Simulation summary

compound & symmetry & system & method & remark & highest-frequency Γ mode without LO–TO splitting [1/cm] \\
\hline
CoPdAg2In & P3m1 & +2.4% biaxial strain in the (0001) plane, other dimensions held & MACE-MPA-0 (machine-learned potential) & without LO-TO splitting & 170 \\